Calculated properties

Formula & System & Functional & Remark & Result \\
\hline
free-standing (001) slab of polar orthorhombic (Pca21) ZrO$_2$ with 6 cation layers & without surface passivation, polar axis along [001], surfaces designated by the film's polarization as cut & one-shot HSE06 on r²SCAN+rVV10 orbitals and geometries & not checked against measurements; the film left that phase as it relaxed, and what it became depends on the search & surface excess energy per unit area relative to the parent crystal, averaged over both sides 1.455 J m-2; E$_{rel}$ (reference: bulk monoclinic P21/c) 466.4 meV per cation \\
free-standing (011) slab of polar orthorhombic (Pca21) HfO$_2$ with 8 cation layers & without surface passivation, polar axis along [001], surfaces designated by the film's polarization as cut & LDA on r²SCAN+rVV10 geometries & not checked against measurements; the film left that phase as it relaxed, and what it became depends on the search & surface excess energy per unit area relative to the parent crystal, averaged over both sides 1.616 J m-2; E$_{rel}$ (reference: bulk monoclinic P21/c) 516.8 meV per cation; difference in vacuum energy level, positively poled face minus negatively poled face 0.00 eV \\
free-standing (100) slab of polar orthorhombic (Pca21) Hf$_{0.5}$Zr$_{0.5}$O$_2$ with 3 cation layers & polar axis along c, alternating Hf and Zr planes, clean surfaces labeled by the as-cut polarization & PBEsol on r²SCAN+rVV10 geometries & not checked against measurements; the film left that phase as it relaxed, and what it became depends on the search & surface excess energy per unit area relative to the parent crystal, averaged over both sides 1.435 J m-2; E$_{rel}$ (reference: bulk monoclinic P21/c) 816.4 meV per cation; difference in vacuum energy level, positively poled face minus negatively poled face 0.00 eV \\